Simulation summary

Calculations on the reaction N2O* → N2* + O* on Rh(111) precovered with 2.5 Me-amd per nm² (1.57 nm² cell, Me-amd: N,N'-dimethylacetamidinate) with rev-vdW-DF2 (remark: this method missed its lab check on clean surfaces' barriers) yield an intrinsic activation energy of the surface step, from the adsorbed reactant of 0.04 eV, a transition-state energy relative to the separately adsorbed products of 2.39 eV and a transition-state energy relative to the gas-phase reactant of -0.85 eV.
With r²SCAN+rVV10//rev-vdW-DF2, we obtain for decomposition of SiH3N(CH3)2* to N(CH3)2* + SiH3* on t-MoSi2(112) with Si termination and a precoverage of 8.1 CO/nm² (surface cell area 1.24 nm²) (remark: the same calculation in rev-vdW-DF2 missed its lab check on clean surfaces' barriers; the surface itself rearranges; the layer rearranges into a lower form than its reference; the layer has a lower arrangement that the search missed; counts from the reactant's rearranged layer; the top may be too high, as its layer is in a higher form than the reactant's; may include a further rebuilding of the surface) an intrinsic activation energy of the surface step, from the adsorbed reactant of 2.32 eV.
With r²SCAN+rVV10//rev-vdW-DF2, we obtain for the reaction CH3CH(CH3)OH* → CH3CH(CH3)O* + H* on Ru(0001) precovered with 9.8 CO per nm² (1.02 nm² cell) (remark: the same calculation in rev-vdW-DF2 missed its lab check on clean surfaces' barriers; the barrier may be too high, as the path starts above the reactants' lowest state) an intrinsic activation energy of the surface step, from the adsorbed reactant of 1.03 eV and a ΔE_a,app (covered − clean), with gas-phase reference states of 0.14 eV.
Calculations on Al(N(CH3)2)Cl2* → Al(N(CH3)2)Cl* + Cl* on the Al-terminated Ni2Al3(10-11) surface with RPBE//rev-vdW-DF2 yield an intrinsic activation energy of the surface step, from the adsorbed reactant of 0.32 eV and a transition-state energy relative to the gas-phase reactant of -1.47 eV.
Calculations on the reaction SiH3N(CH3)2* → N(CH3)2* + SiH3* on Ni/Si-terminated NiSi(111) precovered with 8.6 CO per nm² (1.16 nm² cell) with RPBE//rev-vdW-DF2 (remark: the surface itself rearranges; the layer rearranges into a higher form than its reference, and a lower one may exist; only an estimate, as no saddle converged; the reactant is unbound in this method, so this means little) yield an intrinsic activation energy of the surface step, from the adsorbed reactant of 3.70 eV.
With r²SCAN+rVV10//rev-vdW-DF2, we obtain for the reaction Pt(CH3)2(CO)2* → Pt(CH3)(CO)2* + CH3* on Si-terminated PtSi(011) (axes b < a < c) precovered with 5.7 Cl per nm² (surface cell area 1.58 nm²) (remark: the same calculation in rev-vdW-DF2 missed its lab check on clean surfaces' barriers; the surface itself rearranges) an intrinsic activation energy of the surface step, from the adsorbed reactant of 1.86 eV.
With r²SCAN+rVV10//rev-vdW-DF2, we obtain for the reaction Zr(CH3O)(MeCp)2(CH3)* → Zr(CH3O)(MeCp)(CH3)* + (MeCp)* on Si-terminated ZrSi2(021) (axes c < a < b) (remark: the same calculation in rev-vdW-DF2 missed its lab check; the saddle is mainly another motion than the bond's breaking) an intrinsic activation energy of the surface step, from the adsorbed reactant of 1.90 eV and a transition-state energy relative to the gas-phase reactant of 0.28 eV.
Calculations on the reaction Co(acac)2* → Co(acac)* + acac* on Co/Si-terminated CoSi(100) precovered with 1.9 acac per nm² (1.56 nm² cell, acac: acetylacetonate) with r²SCAN+rVV10//rev-vdW-DF2 (remark: the same calculation in rev-vdW-DF2 missed its lab check on clean surfaces' barriers; the energy of spin polarization is rev-vdW-DF2's; a lower path may have been missed; only an estimate, as no saddle converged; the slab's lower magnetic state isn't used; may be off by tenths of an eV, from the treatment of spin; may be bound too weakly, as this method favours another spin) yield an intrinsic activation energy of the surface step, from the adsorbed reactant of 2.74 eV.